WSe2, two-dimensional crystal | DFT-PBEsol | ionisation energy: 5.14 eV